Simulation summary

With r2SCAN+U, we obtain for Mg10Mn2V3O15 (space group Cm) a formation energy of -2.71 eV/atom.
With r2SCAN+DMFT at 600 K with a fixed double counting, paramagnetic, we obtain for Co2Pd7Te6 (space group C2) (double counting: fixed, bands: r2scan, kelvin: 600) a paramagnet's gap by DMFT of 0.0 eV, a paramagnet's largest lasting local moment along one axis by DMFT of 0.86 μB and a largest instantaneous local moment along one axis by DMFT of 1.62 μB.
With r2SCAN+U+rVV10, we obtain for Cu3VO4 (space group I-42m) a net magnetic moment of 0.00 μB/atom.
Calculations on monoclinic CoFe₂F₈ (space group C2/m) with r2SCAN+U yield a density of 3.72 g/cm³ and an energy above competing phases of 50 meV/atom.
Calculations on tetragonal Mg₃AgSb₃ (space group P4/nmm) with r2SCAN+rVV10 yield a volume of 25.1 Å³/atom.
Calculations on MnFe2Ir (space group Amm2) with r²SCAN yield a largest atomic moment of 3.64 μB, a magnetisation of 2.20 T, a size of the spin polarisation at Fermi level of 46 % and a lead of parallel spins over the best other order of 6 meV per magnetic atom.
With r2SCAN+rVV10, we obtain for tetragonal LiBiO₂ (space group P4mm) a net magnetic moment of 0.00 μB/atom.
Calculations on Co3SnSi (space group Pmmm) with r²SCAN yield a formation energy of 0.12 eV/atom.